Formula & Symmetry & System & Functional & Result \\
\hline
monoclinic CsSbS$_{2}$ & #15 & - & r2SCAN+rVV10 & computed band gap E$_{g}$ 1.97 eV \\
rhombohedral USrO$_{4}$ & - & - & r2SCAN meta-GGA & static relative permittivity 19.3 \\
cubic Zn$_{6}$GeO$_{8}$ & #225 & - & r2SCAN meta-GGA & magnetization M 0.00 μB per atom \\
ThRu3Si2 & P6/mmm & - & r2SCAN meta-GGA & width of the hyperbolic energy window 0.00 eV; chroma in the L*a*b* color space 7; L* value 77; CIE a* 3; CIELAB yellow-blue coordinate b* 6; minimum plasma frequency over polarization directions 2.59 eV \\
orthorhombic CuSrO$_{2}$ & - & - & vdW-DF-cx & magnetization M 0.00 μB per atom \\
hexagonal VTl$_{3}$O$_{4}$ & #173 & wavelength: 1550 & at 1550 nm, r2SCAN carried to HSE06's gap by Miller's rule & maximum phase-matched d$_{eff}$ at 1550 nm 0.00 pm/V; phase-matched second-harmonic figure of merit d_eff²/n³ at a fundamental wavelength of 1550 nm 0.00 pm²/V²; powder SHG coefficient at 1550 nm 6.44 pm/V; largest nonlinear optical coefficient d at 1550 nm with all waves polarised in the same direction 15.46 pm/V \\
In2Te2S & Cc & - & r2SCAN+rVV10 & electron DOS mass 0.18 m0; lightest principal electron mass 0.18 m0; heaviest principal electron mass 0.20 m0; energy of the next band above the CBM at the same k-point, relative to the CBM 0.19 eV; density of states effective mass of holes m$_{dh}$ 1.10 m0; smallest principal effective mass of holes 0.33 m0 \\
ZnBeTe2 & Pmc21 & - & r2SCAN+rVV10 & magnetization M 0.00 μB per atom \\
Ba2ZnSb2 & Ibam & - & r2SCAN meta-GGA & clamped-ion permittivity ε$_{∞}$ computed with the r2SCAN functional 10.16 \\
K4B10O15(OH)4 & C2/c & - & HSE06 hybrid DFT & computed band gap E$_{g}$ 7.01 eV \\
Sc3Ti2N5 & C2/m & - & r2SCAN, from the optical spectrum & intraband plasma energy ħω_p 4.84 eV \\
monoclinic Pt$_{2}$RbB$_{2}$ & #12 & - & r2SCAN meta-GGA & heat of formation -0.43 eV per atom \\